| Compound | Space group | Theory | Mean atomic volume [Å³ per atom] |
|---|---|---|---|
| trigonal PdRuF6 | P-3, trigonal | PBEsol | 12.6 |
| tetragonal MgPtGa | I4mm, tetragonal | PBEsol | 15.6 |